DFT results

amorphous indium gallium zinc oxide with an atomic ratio of In:Ga:Zn = 1:3:2, O atom (bonded to 4 Zn; 2.37 Å from the defect) at an O vacancy holding one H (charge -1; as H on metal; the missing O was bonded to 1 In, 1 Ga and 2 Zn; nearest metals Zn at 1.4 Å, Ga at 1.6 Å, Zn at 2.3 Å, In at 2.4 Å and Ga at 3.4 Å) / DFT (r2SCAN) (remark: not checked against measurements; a learned potential made the glass; it may ionize in a larger cell; metals trap two of the electrons, and in HSE06 such forms are almost never as stable as charge +1; without the cell's charged background, about 0.2 eV higher per unit of positive charge; with the core hole its sign may differ) / O 1s XPS binding energy shift (initial-state approximation) referenced to the mean of all O sites in the defect-free film -0.36 eV / O 1s binding energy shift without final-state effects, relative to the same atom in the absence of the defect 0.30 eV
pristine W(110), bis(cyclopentadienyl)dimethylhafnium adsorbed, 1.13 nm² cell / optB88-vdW//r2SCAN+rVV10 (remark: not checked against measurements; the adsorbed molecule has a nearly broken bond) / molecular E_ads, negative for exothermic adsorption -3.35 eV
Zn–Ge pair (neutral atoms, isolated), lowest electronic state found, head-on collision, by centre-of-mass energy / scalar-relativistic r2SCAN (remark: not checked against measurements) / minimum approach distance at an energy of 1 eV 1.840 Å / minimum approach distance at an energy of 3 eV 1.707 Å / minimum approach distance at an energy of 10 eV 1.490 Å / minimum approach distance at an energy of 30 eV 1.255 Å / minimum approach distance at an energy of 100 eV 1.003 Å / minimum approach distance at an energy of 300 eV 0.793 Å
clean NiSi(010) (Pnma setting, b the shortest axis), Cl atom (in Cl3Si; bonded to Si; one of 2 alike) of reacted SiCl4 (split into Cl3Si (on Ni and Si) and Cl (on Si)), coverage 0.89 per nm² / r2SCAN ΔSCF on r2SCAN+rVV10 geometries (remark: its lab check passed, but had no case like this; the thin slab distorts; the surface is metastable, as it has a lower form; other products may be lower) / Cl 2p3/2 binding energy (referenced to the Fermi level, calibrated to one measured line) 199.64 eV
unpassivated, adsorbate-free p(2x2) Si0.5Ge0.5(100) with buckled surface dimers, PCl3 adsorbed, 1.22 nm² cell / optB88-vdW//r2SCAN+rVV10 (remark: not checked against measurements; one random arrangement of the alloy) / molecular E_ads, negative for exothermic adsorption -0.93 eV
gaseous IrBr2⁺, quintet, cation of: iridium dibromide / r2SCAN-D4//ωB97X-D3(BJ) (remark: a ground state's spin is unsure) / electronic energy difference (triplet minus quintet) 0.21 eV
Ni2Al3 in P-3m1, no. 164, C_{i} defect / LAK + defect scattering theory (remark: not checked against measurements) / orientationally averaged specific residual resistivity (dilute limit) 28.6 μΩ cm per at.%
pristine Ru(0001), bis(ethylcyclopentadienyl)ruthenium adsorbed on a full inhibitor layer of thiophene (bound by thiophene → C4H4S*; 2.5 per nm²), 1.57 nm² cell / transition-state theory on rev-vdW-DF2//r2SCAN+rVV10 (remark: not checked against measurements; with estimated vibrations) / Arrhenius Ea for molecular desorption at 250 °C 0.76 eV / log10 of the molecular desorption rate constant in s⁻¹ at 150 °C 9.1 / log10 of the molecular desorption rate constant in s⁻¹ at 250 °C 10.9 / log10 of the molecular desorption rate constant in s⁻¹ at 350 °C 12.1